GGA-PBE gives a neutral Pt antisite on the Sc site in Cu3Au-type Pt₃Sc (32 atoms/cell) a mean outward shift of the defect site's first shell of neighbours of -0.009 Å and a largest shift of a host atom of 0.009 Å. PBE+D3(BJ) gives a neutral W vacancy (site 2 of 3) in W₂S₃Se [P-6m2] (36 atoms/cell) a mean outward shift of the defect site's first shell of neighbours of -0.033 Å and a largest shift of a host atom of 0.137 Å.